The reaction O-BBr2* + H2O → O-BBr(OH)* + HBr (co-reactant's ligand exchange; following O-H* + BBr3 → O-BBr2* + HBr; the grafted B is bonded to one O of the surface) on (101)-oriented alpha-cristobalite SiO2 with a silanol number of 4.9 OH/nm2 (all single silanols) (1.63 nm² supercell) was studied in transition-state theory on HSE06-D3(BJ)//r²SCAN+rVV10 (remark: r2SCAN+rVV10 missed its lab check on barriers; the products lie above the transition state), where its log10 surface reaction rate constant (s⁻¹, from the adsorbed state, 100 °C) equals 7.3, its log10 surface reaction rate constant (s⁻¹, from the adsorbed state, 200 °C) equals 8.5, its log10 surface reaction rate constant (s⁻¹, from the adsorbed state, 300 °C) equals 9.2 and its log10 surface reaction rate constant (s⁻¹, from the adsorbed state, 400 °C) equals 9.7.

Within PBEsol ΔSCF on r²SCAN+rVV10 geometries, a surface Al atom (bonded to 5 O, and to Br of the adsorbate; 1.6 Å below the adsorbate-free surface's top heavy atom) beside reacted HBr (split into Br (on Al) and H (on O)) on OH-terminated α-Al2O3(1-102) with terminal and bridging OH densities of 4.1 and 4.1 nm⁻², respectively (adsorbate coverage of 0.82 per nm²) (remark: its lab check passed, but had no case like this; its calibration, in a metal, may not carry over; other products may be lower) is found to have an Al 2p3/2 binding energy (referenced to the vacuum level of the adsorbate-free surface, calibrated to one measured line) of 79.02 eV.

Within HSE06 hybrid DFT, the N(O)-Zn(In) complex in bixbyite indium oxide (most stable configuration of each charge state) (remark: the supercell may bias an open shell's anisotropy; not checked against measurements) is found to have a min. slope of formation energy vs. (001) biaxial tensile strain across orientational variants of the defect, q = +2, EF = VBM of -96 meV/%, a biaxial strain coefficient of the defect formation energy ((001) plane, tensile positive), highest value over all orientations, charge state +2, Fermi energy at the valence-band edge of 13 meV/%, a dE_f/dε for uniaxial stress ∥ [110] (ε > 0 in tension, q = +2, EF = E_VBM, min. over orientations) of -42 meV/% and a formation energy change per unit tensile strain under [110] uniaxial stress, highest value over orientations, q = +2, EF at the valence band maximum of 35 meV/%.

the gas-phase dissociative electron attachment e⁻ + Co(CO)(NO)(PMe3) → Co(CO)(NO)⁻ + PMe3 was studied in PBE0-D3(BJ)//ωB97X-D3(BJ) (remark: not checked against measurements), where its thermochemical threshold at 0 K equals 0.14 eV.

Within r2SCAN meta-GGA, the Y(Al)-N(i) complex in aluminum nitride (defect charge of -1) (remark: such values missed their lab check) is found to have an initial-state N 1s core-level binding energy shift relative to the pristine crystal for an atom 3.1 Å from the defect center (higher value of 2 inequivalent site types at that distance) of -0.76 eV, a ΔEB(N 1s) w.r.t. perfect bulk (initial-state approx., 1 atom, 3.5 Å from defect center) of -0.87 eV, an initial-state N 1s core-level shift (CLS, binding-energy scale) from the perfect lattice for one atom in the shell 3.9 Å from the defect center, ranked 3rd of the shell's 3 site classes by decreasing value of -0.52 eV, a N 1s BE shift vs. defect-free bulk in the initial-state approximation (single atom 3.9 Å from the defect centre, 2nd highest in value of 3 environments at this distance) of -0.36 eV and a N 1s binding energy shift from the defect-free crystal in the initial-state approximation, for one atom 3.9 Å from the defect centre (highest value of 3 site types at this distance) of 0.18 eV.

One C atom captured by the Mo monovacancy in trimolybdenum silicide (space group Pm-3n) (C coordination: 1 Si + 5 Mo, vacancy E_f included, C ref.: CH4 with H2 evolved, Mo ref.: pure element) was studied in PBEsol on rescaled r²SCAN geometries (remark: not checked against measurements), where its E_sol (no ZPE) equals 4.79 eV and its dissolution energy with r2SCAN zero-point correction equals 4.20 eV.

an Ca atom inserted into amorphous Zn2SiO4 (EF at midgap) was studied in PBEsol on r²SCAN geometries (remark: not checked against measurements; a learned potential made the glass), where its q of the most stable charge state equals 2 e.

a complex of one oxygen vacancy and 2 hydrogen atoms near the interface of amorphous Al2O3 with the β-Ga2O3(-201) substrate (at a depth of 0.7 Å in amorphous Al2O3 from interface 2) was studied in HISS (remark: one site in one model; shallow levels aren't counted; the passivant doesn't stay bonded at the defect; its depth differs with its charge), where its thermodynamically stable charge state with Fermi level at the valence band edge of β-Ga2O3 equals 4 e and its thermodynamically stable charge state with Fermi level at the conduction band edge of β-Ga2O3 equals 2 e.

Within r2SCAN meta-GGA, an O atom (bonded to 2 In and 1 Zn; 3.02 Å from the defect) at interstitial H (charge +1; as a hydroxyl; nearest metals Zn at 2.5 Å, In at 2.6 Å, In at 2.7 Å, In at 3.1 Å and Zn at 3.1 Å) in indium zinc oxide (amorphous, 2 In per 1 Zn) (remark: such values missed their lab check; a learned potential made the glass; includes a lasting rearrangement of the glass) is found to have a ¹⁷O quadrupole coupling constant (C_Q) of 5.69 MHz and an asymmetry parameter η of the electric field gradient tensor of 0.47.

An O atom (bonded to 1 In and 3 Ga; 3.03 Å from the defect) at an O vacancy with one H 2.1 Å away (charge -1; as H on metal; the missing O was bonded to 2 Ga and 1 Zn; the metals nearest to the vacant site are Ga at 1.6 Å, Zn at 1.9 Å, Ga at 1.9 Å, Ga at 2.7 Å and Zn at 3.4 Å) in In-Ga-Zn oxide (amorphous, 2:1:1 metal atomic ratio) was studied in r2SCAN meta-GGA (remark: not checked against measurements; a learned potential made the glass; it may ionize in a larger cell; metals trap two of the electrons, and in HSE06 such forms are almost never as stable as charge +1; without the cell's charged background, about 0.2 eV higher per unit of positive charge; with the core hole its sign may differ), where its O 1s BE shift (initial state only) vs. mean O BE of the defect-free film equals -0.08 eV and its initial-state chemical shift of the O 1s XPS binding energy from the same atom's defect-free value equals -0.11 eV.

Within r2SCAN meta-GGA, tungsten substituting for cobalt at the Σ5 (310)[001] symmetric tilt grain boundary in fluorite CoSi2 (lowest-energy site, one solute atom per 0.89 nm²) (remark: a lower, rearranged form isn't counted) is found to have a r_min(W–Si) measured from the solute of 2.48 angstrom, a r_min(W–Co) measured from the solute of 2.77 angstrom, an atoms-in-molecules (AIM) charge of the W solute atom of 0.35 e and a V_Vor(W solute) of 13.4 Å3.

the reaction MoOCl4* → MoOCl3* + Cl* on Si-terminated tetragonal MoSi2(112) precovered with 6.5 Cl per nm² (1.24 nm² cell) was studied in RPBE//rev-vdW-DF2 (remark: the saddle has no imaginary mode on a rigid slab; the surface itself rearranges; the layer rearranges into a higher form than its reference, and a lower one may exist; may include a further rebuilding of the surface; any barrier to entering the layer is left out), where its ETS − E(gas-phase reactant) equals 2.56 eV.